DFT results

a search for surface states (r2SCAN) gives MgZnBe2Se4 [Pc] (remark: may differ on a face or cut of like energy) a calculated total extent of surface states into the band gap of 0.00 eV, a calculated energy by which filled surface states extend into the bandgap of 0.00 eV and a calculated energy depth to which empty surface states extend into the bandgap of 0.00 eV.

DFT (r2SCAN) gives orthorhombic lithium nitridoferrate(III) [Ibam] a bulk modulus of 94 GPa.

DFT (r2SCAN) predicts that hexagonal La1 Ru3 Si2 [P6/mmm] has a bulk modulus of 183 GPa.

DFT (r2SCAN) predicts that cubic Co2 Mn1 V1 [Fm-3m] has a total magnetic moment per atom of 1.48 Bohr magnetons per atom.

DFT (r2SCAN) predicts that cubic Ge6 Ir7 Mg4 [Im-3m] has an average volume per atom of 15.6 Å^3/atom.

r2SCAN+D4 gives monoclinic Cl5 F1 N3 Nb4 Ti2 [Cm] (remark: the magnetic order is undecided) a site magnetic moment (max.) of 0.24 μ_B, a magnetization of 0.03 T, an abs((N_↑ − N_↓)/(N_↑ + N_↓)) at EF of 2 % and a FM stabilisation energy against the most favourable competing order of 0.0 meV per magnetic atom.

r2SCAN+rVV10 predicts that Ba3PS [P3m1] has an average volume per atom of 41.9 Å^3/atom.

r2SCAN+rVV10 gives orthorhombic Ag1 Ga1 P2 S6 [Pbca] a G of 13 GPa and an E of 32 GPa.